Ba2BiRhO5 in Ima2
functional: r2SCAN+rVV10
cell volume per atom: 16.1 Å³ per atom

Pt4Zn11Al in C2/m
functional: r²SCAN
K0: 152 GPa

orthorhombic Bi4O4Se3(013) surface in Amm2, no. 38
functional: r2SCAN+rVV10
surface energy γ: 0.66 J/m²

TlNb3O8 in Pmmn
functional: r²SCAN
formation energy: -2.66 eV per atom

Cr2Si in I4/mcm
functional: r²SCAN
ρ: 5.41 g/cm3
formation energy with respect to competing phases: 98 meV per atom
atomization energy per atom: 3.97 eV per atom
D(EF): 0.76 per eV per atom

GaSn2Br5 in Cmcm
functional: r²SCAN
cell volume per atom: 38.0 Å³ per atom

orthorhombic Mn6B5C(001) surface in Amm2, no. 38
functional: r²SCAN
surface energy γ: 2.15 J/m²

monoclinic KCa23Zr3TaO32 in Cm, no. 8
functional: r2SCAN0
ρ: 3.71 g/cm3

monoclinic cobalt rhodium sulfide CoRh2S4(100) surface in C2/m, no. 12
functional: the study of adsorption in HSE06 (starting from r2SCAN+rVV10's structures)
energy of hydrogen adsorption with the Heyd–Scuseria–Ernzerhof (HSE06) functional: -1.01 eV
energy of sulfur adsorption with the Heyd–Scuseria–Ernzerhof (HSE06) functional: -0.73 eV
difference in adsorption energies (H minus S) at the HSE06 level: -0.28 eV

monoclinic MnSb2S4
functional: r2SCAN+rVV10
maximum atomic magnetic moment μ_max: 4.31 Bohr magnetons
volume magnetization μ0M: 0.00 T
energy of the lowest non-ferromagnetic order relative to the ferromagnetic state: -15 meV per magnetic atom

W35C37 in P3m1, (10-10) surface
functional: r²SCAN
surface energy γ: 3.54 J/m²

monoclinic tantalum tungsten boride TaWB2 in P21/m, no. 11
functional: r²SCAN
formation energy: -0.64 eV per atom

tetragonal Co-Ni-Os-Pt compound Co4Ni16OsPt19 in I4, no. 79
functional: r²SCAN
K0: 231 GPa

trigonal barium iridium oxide Ba4Ir2O9 in P-3m1, no. 164
functional: r²SCAN
remark: with most of the surface rearranged
elongation of the Wulff polyhedron: 1
flatness of the equilibrium crystal shape: 1.78
area fraction of the dominant facet family in the Wulff shape: 98 %
Wulff-averaged surface energy: 0.51 J/m²
ΔEf (5 nm particle): -1.996 eV per atom
particle sphericity from the Wulff construction: 0.76

Li4CdZnIn4Se4S6 in P21/m
functional: r2SCAN+rVV10
cell volume per atom: 23.7 Å³ per atom

tetragonal Y-Ni-Cd compound Y2Ni2Cd in P4/mbm, no. 127
functional: GGA-PBEsol
formation energy: -0.43 eV per atom

Ni10Ir5OsTe32 in C2/m, (001) surface
functional: the study of adsorption in HSE06+D4 (starting from r2SCAN's structures)
HSE06-D4 Ead of H: -0.26 eV
HSE06-D4 Ead of S: 0.22 eV
E_ads(H) − E_ads(S) (HSE06+D4): -0.47 eV

HfCl4 in P2/c, S on Cl's site
functional: r2SCAN+rVV10, against HSE06's band edges
donor ionisation energy (EC − ED): 3.67 eV

Ni8Sn4AsTe7 in P63mc
functional: r²SCAN
ρ: 7.58 g/cm3
formation energy with respect to competing phases: 40 meV per atom
atomization energy per atom: 3.66 eV per atom
D(EF): 0.70 per eV per atom

triclinic lithium scandium zirconium oxide LiScZr15O31 in P1, no. 1
functional: r²SCAN
net magnetization: 0.00 μ_B/atom

triclinic Ag15Ge2P15N32 in P1, no. 1
functional: r2SCANh
theoretical bandgap: 2.58 eV

WAs2O7 in P1
functional: r2SCAN+U
shear modulus: 39 GPa
Young's modulus (Y): 101 GPa

tetragonal Ca-Sc-Al compound CaScAl in I4/mmm, no. 139
functional: r²SCAN
shear modulus: 24 GPa
Young's modulus (Y): 59 GPa

tetragonal scandium thorium nitride Sc11ThN12 in P4/mmm, no. 123
functional: r²SCAN
net magnetization: 0.00 μ_B/atom

orthorhombic W2O4(P2O7) in Pnma, no. 62
functional: HSE
theoretical bandgap: 4.46 eV

rhombohedral Sb2S3 in R-3m, no. 166
functional: r2SCAN+rVV10
net magnetization: 0.00 μ_B/atom

orthorhombic hafnium nitride Hf6N in Pmma, no. 51
functional: r²SCAN
shear modulus: 78 GPa
Young's modulus (Y): 195 GPa

orthorhombic cesium cadmium phosphide CsCdP(010) surface in Cmcm, no. 63
functional: r²SCAN
surface energy γ: 0.24 J/m²

orthorhombic thallium gallium nitride TlGa2N3(010) surface in Cmc21, no. 36
functional: r²SCAN
surface energy γ: 1.47 J/m²

cristobalite-type BPO4 in I-4, no. 82, ion: H, by: interstitial, directions: 3
functional: a learned potential (on structures that it relaxed and DFT didn't)
energy barrier for interstitial hydrogen migration in three dimensions from a machine-learned interatomic potential: 0.72 eV

Ca5Sn2Te8 in Immm
functional: r²SCAN
cell volume per atom: 34.3 Å³ per atom

orthorhombic lutetium yttrium carbide Lu2Y2C3 in Cmmm, no. 65
functional: r2SCAN+rVV10
formation energy: -0.40 eV per atom